First-principles data

[r2SCAN] substitutionally In-doped MgZnO2 (Pmc21), In_Zn on 3.12% of the Zn sites, 6.6×10²⁰ cm⁻³, atomically ordered alloy, neutral dopants on a regular lattice, r2SCAN cell of the dopant-free crystal, SOC off (remark: not checked against measurements): EF − E_CBM = 0.697 eV
[r2SCAN] a-In-Zn-O (cation ratio In:Zn = 1:3), Zn atom (bonded to 4 O and 1 H; to 4 O without the defect; 1.78 Å from the defect) at an O vacancy holding one H (charge +1; as H on metal; the missing O was bonded to 1 In and 3 Zn; nearest metals Zn at 1.8 Å, Zn at 2.0 Å, In at 2.4 Å, Zn at 2.5 Å and Zn at 3.0 Å) (remark: not checked against measurements; a learned potential made the glass; without the cell's charged background, about 0.2 eV higher per unit of positive charge; with the core hole its sign may differ): initial-state ΔBE(Zn 1s) vs. the Zn mean in the defect-free film = 0.37 eV, initial-state chemical shift of the Zn 1s XPS binding energy from the same atom's defect-free value = 0.75 eV
[r2SCAN] hydrogen-terminated silicon (110) surface (one H per topmost atom) after replacing 0.8 hydrogen atoms per square nanometer with fluorine, recoil ejection of SiF from the surface, recoil group: whole SiF, direction: outward normal, Si-Si bonds to surface: 3, depth of group's Si below highest atom: 1.31 Å, cell: 1.25 nm², temperature: 0 K (remark: this method missed its lab check on differences between elements' cohesive energies): neutral SiF removal energy at frozen geometry = 6.62 eV
[r2SCAN molecular dynamics] bare TiN(100), one impact of a neutral 25 eV Kr atom, incident along the normal, on a line that passes 1.08 Å from N at the top and 1.12 Å from Ti 0.2 Å below the top, slab at 0 K (remark: one trajectory, not a mean): largest depth attained by Kr along the inward normal from the uppermost host atom (negative above it) = -0.51 Å, distance of closest approach between the projectile and any N atom = 2.05 Å, distance of closest approach between the projectile and any Ti atom = 1.86 Å, largest kinetic energy acquired by a recoiling Ti atom of the target = 6.07 eV, largest kinetic energy acquired by a recoiling N atom of the target = 1.68 eV
[r2SCAN+rVV10] C2H4 adsorbed on amorphous HfO2 (F: 6.7 nm⁻²), molecular adsorbate, areal density 0.84 nm⁻² (remark: one small patch, and a learned potential made the glass; the surface is metastable, as it has a lower form): sum of the net atomic Bader charges over the adsorbate = 0.08 e, vacuum level shift ΔE_vac due to adsorption = -0.32 eV
[RPBE//rev-vdW-DF2] elementary step SiHF2* → SiHF* + F* on the Si-terminated (210) surface of HfSi (cell with b < c < a): activation energy (Ea) relative to the adsorbed reactant state = 0.30 eV
[rev-vdW-DF2] single I atom bound to the Si-terminated tetragonal WSi2(112) slab already carrying 8.0 Cl adatoms per nm², simulation cell of 1.24 nm² in the surface plane (remark: the surface itself rearranges; the layer rearranges into a higher form than its reference, and a lower one may exist; the layer has a lower arrangement that the search missed; may include a further rebuilding of the surface): shortest interfacial I–Si bond, adsorbate I to surface Si = 2.52 Å, shortest interfacial I–W bond, adsorbate I to surface W = 2.98 Å
[G0W0@ωB97X-D3(BJ)//ωB97X-D3(BJ)] gaseous WPhF5, name: pentafluoro(phenyl)tungsten (remark: not checked against measurements): binding energy of occupied level 13 counted down from the HOMO, degenerate levels counted once = 16.0 eV, binding energy of occupied level 14 counted down from the HOMO, degenerate levels counted once = 16.8 eV, binding energy of occupied level 15 counted down from the HOMO, degenerate levels counted once = 17.2 eV, binding energy of occupied level 16 counted down from the HOMO, degenerate levels counted once = 17.9 eV, binding energy of occupied level 17 counted down from the HOMO, degenerate levels counted once = 18.1 eV, binding energy of occupied level 18 counted down from the HOMO, degenerate levels counted once = 18.6 eV
[PBEsol] one-layer CuLaP2S6 sheet adopting the CuInP2S6 structure, in a form with the mobile ion in the middle plane, moved towards the phosphorus, on the polar form's lattice (remark: not checked against measurements): relative energy with respect to the polar structure = 214.40 meV per 10-atom cell
[r2SCAN+rVV10 on rescaled rev-vdW-DF2 geometries] substitutional Pd at the Ni site 1.4 Å below the Al-terminated NiAl(100) surface (remark: the same calculation in rev-vdW-DF2 missed its lab check on pure metals; the clean slab may be magnetic): substitution energy ΔE_sub (Pd source: solid Pd, Ni sink: bulk ferromagnetic Ni) = -0.18 eV
[rev-vdW-DF2] the reaction (CH3)3CNH2* → CH3C(CH2)(CH3)NH2* + H* on Ru(0001) precovered with 5.9 CH3 per nm², 1.02 nm² cell: C–H distance in the transition state, breaking bond = 1.54 Å, ν_imag of the transition state (magnitude, slab frozen) = 993 cm⁻¹, q_ads(TS), net Bader charge = -0.05 e, ΔZPE‡ (forward) = -0.17 eV
[r2SCAN] non-polar orthorhombic (Pbcn) HfO2 with Y on 9.38% of the cation sites and V on 9.38% of the cation sites, stress-free, one quasi-random Hf26Y3V3O64 cell (remark: not checked against measurements): relative energy with respect to the ferroelectric Pca2_1 phase = 4.9 meV per formula unit